Computed values

* amorphous HfO2 with 6.7 OH per nm², reaction O-[C3H9Si]* + HfCpCl3 → O-Hf(C5H5)Cl2* + [C3H9Si]Cl (HfCpCl3 = trichloro(cyclopentadienyl)hafnium) at a full inhibitor layer of (dimethylamino)trimethylsilane (bound by SiMe3(NMe2) + H* → SiC3H9* + C2H7N; 2.5 per nm²), 1.19 nm² cell, gas at 10 Pa: transition-state theory on HSE06-D3(BJ)//r2SCAN+rVV10 (remark: not checked against measurements; one patch of a glass that a learned potential made; with estimated vibrations) log₁₀ of the net reaction rate per surface site (s⁻¹) at 150 °C, side reactions ignored -21.2, log₁₀ of the net reaction rate per surface site (s⁻¹) at 250 °C, side reactions ignored -17.8, log₁₀ of the net reaction rate per surface site (s⁻¹) at 350 °C, side reactions ignored -15.4